Crystal; Theory; Remark; Result
CoAl(110) on top of Al-terminated V2AlC(0001); r2SCAN+rVV10; -; "ideal work of separation (W_sep) 3.65 J m-2; min(W_sep, 2γ_metal) 3.65 J m-2; wetting angle 68.6 °; vertical distance across the interface 2.14 angstrom"
C2/m Nb2Se(100) on F-43m CuI(110); r2SCAN+rVV10; this method failed a lab check: work of separation; separation work 0.838 J m-2
P4mm BaTiO3(110) on I4/mmm Ba2ZrO4(001); r2SCAN+rVV10; -; "separation work 0.714 J m-2; d_min (film–substrate) 2.53 angstrom; interfacial dipole 1.13 eV"
F-43m AlP(110) on Pmc21 AlGaN2(100) [wurtzite (11-20)]; r2SCAN+rVV10; -; "separation work 1.61 J m-2; d_min (film–substrate) 1.78 angstrom; interfacial dipole 0.328 eV"
rhombohedral PdCoO2(0001)/hexagonal BaAg5(0001), coincidence cell 2; r2SCAN+rVV10; -; "separation work 3.49 J m-2; d_min (film–substrate) 2.14 angstrom; ΔΦ (PdCoO2 relative to BaAg5) 4.77 eV"
Cmcm InVO4(011) on P63mc GaN(11-20); r2SCAN+rVV10; -; "separation work 1.21 J m-2; d_min (film–substrate) 1.91 angstrom; interfacial dipole 0.547 eV"
cubic GaAs(100)/orthorhombic OsP2(101); r2SCAN+rVV10; -; "separation work 1.85 J m-2; d_min (film–substrate) 2.29 angstrom; interfacial dipole -0.659 eV"
hexagonal Ho(0001)/hexagonal AlN(0001)A; r2SCAN+rVV10; this method failed a lab check: work of separation; separation work 3.52 J m-2
cubic Ar(111)/trigonal CaMg2N2(0001); r2SCAN+rVV10; -; "separation work 0.145 J m-2; d_min (film–substrate) 3.21 angstrom; interfacial dipole -0.734 eV"
tetragonal Pt2Si(100)/tetragonal Ba2PbO4(001); r2SCAN+rVV10; this method failed a lab check: work of separation; separation work 1.17 J m-2
Os(0001) on top of polar orthorhombic hafnia-structured HfO2(210); r2SCAN+rVV10; this method failed a lab check: a work of adhesion's change between two substrates; "ideal work of separation (W_sep) 1.99 J m-2; min(W_sep, 2γ_metal) 1.99 J m-2; wetting angle 117 °"
cubic RbHgF3(110)/trigonal MgAl2C2(10-11); r2SCAN+rVV10; -; "separation work 2.31 J m-2; d_min (film–substrate) 1.72 angstrom; interfacial dipole 1.19 eV"